* perovskite SrTiO3, (001) film at +0.5% biaxial strain, space group Ima2, pseudocubic axes a ≤ b, single domain at 0 K and fixed strain: PBEsol (remark: the same calculation in r2SCAN+rVV10 missed its lab check; a very soft mode makes the permittivity uncertain normal to the film; the cell is polar, so this may be a frozen ferroelectric's response; its symmetry isn't settled; omits the quantum motion that keeps real SrTiO3 non-polar) lowest principal static permittivity 100, middle principal static permittivity 389, highest principal static permittivity 880
* Ba-substituted perovskite SrTiO3 (1 Ba on Sr sites per 4 formula units), (110) film at 0% biaxial strain, space group Pm, pseudocubic axes a ≤ b, single domain at 0 K and fixed strain: r²SCAN+rVV10 with PBEsol's Born charges and ε∞ (remark: this method missed its lab check; functionals disagree over twofold along one direction; for one orientation of the dopants; the cell is polar, so this may be a frozen ferroelectric's response; omits the quantum motion that keeps real SrTiO3 non-polar) lowest principal static permittivity 108, middle principal static permittivity 233, highest principal static permittivity 260
* perovskite BaTiO3 with 1 Ti replaced by Al and 1 O by F in a supercell of 8 formula units, lowest-energy ordering found, stress-free Cm structure, pseudocubic setting with a ≤ b ≤ c, clamped single-domain response at 0 K: r²SCAN+rVV10 with PBEsol's Born charges and ε∞ (remark: this method missed its lab check; functionals disagree over twofold along one direction; the cell is polar, so this may be a frozen ferroelectric's response) lowest principal static permittivity 25.6, middle principal static permittivity 129, highest principal static permittivity 163
* coherent periodic TiO2/SiO2 multilayer in the anatase structure with (100)-oriented layers, 1 and 1 cation planes in turn, stress-free, space group P21/m, the ideal anatase cell's axes, single domain at 0 K and fixed strain: r²SCAN+rVV10 with PBEsol's Born charges and ε∞ (remark: this method missed its lab check) lowest principal static permittivity 10.3, middle principal static permittivity 15.8, highest principal static permittivity 16.6
* BaTiO3 (perovskite) with vacancy concentrations of 1/8 V_Ti and 2/8 V_O per formula unit, lowest-energy ordering found, stress-free Cm structure, pseudocubic setting with a ≤ b ≤ c, clamped single-domain response at 0 K: PBEsol (remark: the same calculation in r2SCAN+rVV10 missed its lab check; the cell is polar, so this may be a frozen ferroelectric's response) lowest principal static permittivity 38.8, middle principal static permittivity 74.1, highest principal static permittivity 102
* rutile phase of TiO2, single-domain (111) film, +0.5% epitaxial strain, C2/c phase, parent rutile axes a ≤ b, T = 0 K, fixed strain: r²SCAN+rVV10 with PBEsol's Born charges and ε∞ (remark: this method missed its lab check; its symmetry isn't settled; undoped rutile TiO2 comes out much too soft) lowest principal static permittivity 273, middle principal static permittivity 280, highest principal static permittivity 540
* perovskite SrTiO3 with 4 Sr replaced by Y and 4 Ti by Al in a supercell of 8 formula units, monodomain at 0 K and constant strain, one unstressed quasi-random configuration, SG P1, pseudocubic lattice parameters a ≤ b ≤ c: LDA (remark: the same calculation in r2SCAN+rVV10 missed its lab check; the cell is polar, so this may be a frozen ferroelectric's response; omits the quantum motion that keeps real SrTiO3 non-polar) lowest principal static permittivity 37.3, middle principal static permittivity 38.2, highest principal static permittivity 43.2
* perovskite SrTiO3 with 6 Hf for Ti in 8 formula units, one quasi-random cell, stress-free, space group P21, pseudocubic axes a ≤ b ≤ c, single domain at 0 K and fixed strain: PBEsol (remark: the same calculation in r2SCAN+rVV10 missed its lab check; the cell is polar, so this may be a frozen ferroelectric's response; omits the quantum motion that keeps real SrTiO3 non-polar) lowest principal static permittivity 32.0, middle principal static permittivity 39.9, highest principal static permittivity 52.7
* Hf-substituted perovskite SrTiO3 (1 Hf on Ti sites per 4 formula units), P1 film in (110) orientation, epitaxial strain η = -2%, pseudocubic axes chosen so that a ≤ b, one domain, lattice vectors held fixed, T = 0 K: r²SCAN+rVV10 with PBEsol's Born charges and ε∞ (remark: this method missed its lab check; for one orientation of the dopants; the cell is polar, so this may be a frozen ferroelectric's response; omits the quantum motion that keeps real SrTiO3 non-polar) lowest principal static permittivity 67.0, middle principal static permittivity 95.7, highest principal static permittivity 253
* rutile-phase TiO2 containing 1 Mg in place of Ti and 1 vacant O site per 8 formula units, most stable candidate in the search, 0% biaxially strained (110) layer with Cm symmetry, rutile prototype axes with b ≥ a, monodomain at 0 K with no strain relaxation: LDA (remark: the same calculation in r2SCAN+rVV10 missed its lab check; for one orientation of the dopants; the cell is polar, so this may be a frozen ferroelectric's response; undoped rutile TiO2 comes out much too soft) lowest principal static permittivity 60.9, middle principal static permittivity 62.4, highest principal static permittivity 88.2
* rock-salt MgO with 2 Be for Mg in 16 formula units, one quasi-random cell, stress-free, space group Cm, pseudocubic axes a ≤ b ≤ c, single domain at 0 K and fixed strain: LDA (remark: the same calculation in r2SCAN+rVV10 missed its lab check; r2SCAN+rVV10 misses the rise in permittivity seen in real (Be,Mg)O films) lowest principal static permittivity 9.20, middle principal static permittivity 10.0, highest principal static permittivity 10.4
* anatase TiO2 with 2 Al for Ti and 2 F for O in 8 formula units, lowest arrangement found, stress-free, space group P2221, the ideal anatase cell's axes a ≤ b, single domain at 0 K and fixed strain: LDA (remark: the same calculation in r2SCAN+rVV10 missed its lab check) lowest principal static permittivity 14.3, middle principal static permittivity 34.2, highest principal static permittivity 35.7
* rutile TiO2 with 1 Zr for Ti in 8 formula units, (001) film at -2% biaxial strain, space group C2, the ideal rutile cell's axes a ≤ b, single domain at 0 K and fixed strain: LDA (remark: the same calculation in r2SCAN+rVV10 missed its lab check; functionals disagree on whether it's polar; the cell is polar, so this may be a frozen ferroelectric's response; undoped rutile TiO2 comes out much too soft) lowest principal static permittivity 94.2, middle principal static permittivity 183, highest principal static permittivity 283
* CaTiO3 (perovskite), 0% biaxially strained (110) film, P-1 structure, pseudo-cubic axes a ≤ b, single-domain fixed-strain response at 0 K: LDA (remark: the same calculation in r2SCAN+rVV10 missed its lab check; functionals disagree over twofold along one direction; r2SCAN+rVV10 overestimates undoped CaTiO3's permittivity) lowest principal static permittivity 154, middle principal static permittivity 176, highest principal static permittivity 224
* anatase cell of 8 TiO2 units in which vanadium replaces 2 of the titanium atoms and nitrogen replaces 2 of the oxygen atoms, lowest in energy of the arrangements tried, relaxed to σij = 0, P21 space group, ideal anatase frame with a ≤ b, one domain, fixed-strain response at 0 K: r²SCAN+rVV10 with PBEsol's Born charges and ε∞ (remark: this method missed its lab check; the cell is polar, so this may be a frozen ferroelectric's response) lowest principal static permittivity 26.3, middle principal static permittivity 44.6, highest principal static permittivity 50.5
* rutile TiO2 with 1 Ta for Ti and 1 N for O in 16 formula units, lowest arrangement found, stress-free, space group Cm, the ideal rutile cell's axes a ≤ b, single domain at 0 K and fixed strain: PBEsol (remark: the same calculation in r2SCAN+rVV10 missed its lab check; a very soft mode makes the permittivity uncertain along one axis; functionals disagree over twofold along one direction; functionals disagree on how polar it is; the cell is polar, so this may be a frozen ferroelectric's response; undoped rutile TiO2 comes out much too soft) lowest principal static permittivity 144, middle principal static permittivity 373, highest principal static permittivity 830
* rutile-phase TiO2 containing 2 Al in place of Ti and 1 vacant O site per 16 formula units, lowest-energy configuration found, (101) film epitaxially strained to RuO2, space group P1, ideal rutile axes, single domain at 0 K and constant strain: LDA (remark: the same calculation in r2SCAN+rVV10 missed its lab check; the rutile cell can't hold a distortion that may lower it; functionals disagree over twofold along one direction; for one orientation of the dopants; the cell is polar, so this may be a frozen ferroelectric's response; undoped rutile TiO2 comes out much too soft) lowest principal static permittivity 56.1, middle principal static permittivity 81.4, highest principal static permittivity 278
* rutile TiO2 with 1 Mg for Ti and 2 interstitial H in 16 formula units, lowest arrangement found, stress-free, space group P1, the ideal rutile cell's axes a ≤ b, single domain at 0 K and fixed strain: PBEsol (remark: the same calculation in r2SCAN+rVV10 missed its lab check; the rutile cell can't hold a distortion that may lower it; a very soft mode makes the permittivity uncertain along one axis; functionals disagree over twofold along one direction; functionals disagree on whether it's polar; the cell is polar, so this may be a frozen ferroelectric's response; undoped rutile TiO2 comes out much too soft) lowest principal static permittivity 126, middle principal static permittivity 187, highest principal static permittivity 770
* Zr-substituted perovskite SrTiO3 (1 Zr on Ti sites per 4 formula units), (001) epilayer lattice-locked to SrRuO3, P4 symmetry, pseudocubic axes ordered a ≤ b, one domain, strain held constant at 0 K: r²SCAN+rVV10 with PBEsol's Born charges and ε∞ (remark: this method missed its lab check; functionals give different space groups; for one orientation of the dopants; the cell is polar, so this may be a frozen ferroelectric's response; omits the quantum motion that keeps real SrTiO3 non-polar) lowest principal static permittivity 42.1, middle principal static permittivity 414, highest principal static permittivity 414
* rutile TiO2 supercell (8 formula units) with 1 Ca and 2 Ta substituting for Ti atoms, Cm symmetry, lowest in energy of the configurations tested, zero-stress cell, axes as in ideal rutile (a ≤ b), single domain at constant strain and 0 K: LDA (remark: the same calculation in r2SCAN+rVV10 missed its lab check; the cell is polar, so this may be a frozen ferroelectric's response; undoped rutile TiO2 comes out much too soft) lowest principal static permittivity 63.9, middle principal static permittivity 92.2, highest principal static permittivity 97.1
* CaSnO3 (perovskite), Pnma (No. 62), zero-stress lattice, pseudocubic setting a ≤ b ≤ c, mechanically clamped single domain at 0 K: PBEsol lowest principal static permittivity 14.9, middle principal static permittivity 15.5, highest principal static permittivity 25.3
* CaZrO3 (perovskite), (111)-oriented film under -2% biaxial strain, space group P21/c, pseudocubic axes with a ≤ b ≤ c, single domain, 0 K, constant strain: PBEsol (remark: not checked against measurements) lowest principal static permittivity 28.7, middle principal static permittivity 29.4, highest principal static permittivity 47.9
* layered perovskite Sr2TiO4 (Ruddlesden-Popper) with 2 La in place of Sr and 2 Sc in place of Ti for every 4 formula units, lowest arrangement found, stress-free, space group Pc, the ideal Ruddlesden-Popper cell's axes a ≤ b, single domain at 0 K and fixed strain: LDA (remark: the same calculation in r2SCAN+rVV10 missed its lab check) lowest principal static permittivity 19.1, middle principal static permittivity 26.0, highest principal static permittivity 30.6
* anatase-phase TiO2 with 2 Mg substituted for Ti and 2 O atoms removed in a cell of 8 formula units, lowest in energy of the arrangements tried, relaxed to σij = 0, P21 space group, ideal anatase frame with a ≤ b, one domain, fixed-strain response at 0 K: r²SCAN+rVV10 with PBEsol's Born charges and ε∞ (remark: this method missed its lab check; the anatase cell is probably only metastable; the anatase cell is partly reconstructed) lowest principal static permittivity 15.2, middle principal static permittivity 19.1, highest principal static permittivity 22.3
* perovskite-type SrTiO3 with 1 Sr on the Ti sublattice and 1 vacancy on the O sublattice per 8 formula units, stress-free P1 cell, most stable ordering found, pseudocubic frame with a ≤ b ≤ c, single-domain state at 0 K, strain held fixed: r²SCAN+rVV10 with PBEsol's Born charges and ε∞ (remark: this method missed its lab check; the cell is polar, so this may be a frozen ferroelectric's response; omits the quantum motion that keeps real SrTiO3 non-polar) lowest principal static permittivity 32.6, middle principal static permittivity 53.0, highest principal static permittivity 70.4
* rutile phase of TiO2, epitaxial (111) film fully strained on an IrO2 substrate, monoclinic Cm, parent rutile axes a ≤ b, monodomain, 0 K, strain held fixed: PBEsol (remark: the same calculation in r2SCAN+rVV10 missed its lab check; a very soft mode makes the permittivity uncertain normal to the film; functionals disagree on whether it's polar; the cell is polar, so this may be a frozen ferroelectric's response; its symmetry isn't settled; undoped rutile TiO2 comes out much too soft) lowest principal static permittivity 83.6, middle principal static permittivity 160, highest principal static permittivity 1430
* anatase-type TiO2 with Ti-site co-doping by 1 Zn and 2 Sb per 8 formula units, lowest in energy of the arrangements tried, relaxed to σij = 0, P2 space group, ideal anatase frame with a ≤ b, one domain, fixed-strain response at 0 K: PBEsol (remark: the same calculation in r2SCAN+rVV10 missed its lab check) lowest principal static permittivity 19.6, middle principal static permittivity 28.8, highest principal static permittivity 37.0
* anatase cell of 8 TiO2 units in which tungsten replaces 1 of the titanium atoms and nitrogen replaces 2 of the oxygen atoms, most stable configuration found, fully relaxed cell, monoclinic Cm, parent anatase axes with a ≤ b, monodomain, constant strain, T = 0 K: PBEsol (remark: the same calculation in r2SCAN+rVV10 missed its lab check) lowest principal static permittivity 28.2, middle principal static permittivity 55.7, highest principal static permittivity 63.9
* rutile-phase TiO2 containing 2 La in place of Ti and 1 vacant O site per 8 formula units, minimum-energy configuration among those tried, relaxed to σ = 0, SG P1, ideal rutile axes a ≤ b, one domain, 0 K, constant strain: PBEsol (remark: the same calculation in r2SCAN+rVV10 missed its lab check; the rutile cell is probably only metastable; the rutile cell is partly reconstructed; undoped rutile TiO2 comes out much too soft) lowest principal static permittivity 13.6, middle principal static permittivity 33.6, highest principal static permittivity 34.3
* Ba-substituted perovskite SrTiO3 (4 Ba on Sr sites per 8 formula units), one quasi-random cell, (001) film at +1% biaxial strain, space group Ama2, pseudocubic axes a ≤ b, single domain at 0 K and fixed strain: r²SCAN+rVV10 with PBEsol's Born charges and ε∞ (remark: this method missed its lab check; for one orientation of the dopants; the cell is polar, so this may be a frozen ferroelectric's response; omits the quantum motion that keeps real SrTiO3 non-polar) lowest principal static permittivity 38.4, middle principal static permittivity 70.3, highest principal static permittivity 300
* MgO:Ba (rock salt, 2 Ba_Mg in 16 f.u.), one quasi-random cell, stress-free, space group Fmm2, pseudocubic axes a ≤ b ≤ c, single domain at 0 K and fixed strain: LDA (remark: the same calculation in r2SCAN+rVV10 missed its lab check; the rock-salt cell is partly reconstructed; r2SCAN+rVV10 misses the rise in permittivity seen in real (Be,Mg)O films) lowest principal static permittivity 9.99, middle principal static permittivity 11.4, highest principal static permittivity 13.8
* SrSnO3 (perovskite), single-domain (110) film, +2% biaxial epitaxial strain, Pnma, apc ≤ bpc, at 0 K and constant strain: LDA (remark: not checked against measurements) lowest principal static permittivity 15.6, middle principal static permittivity 16.2, highest principal static permittivity 19.3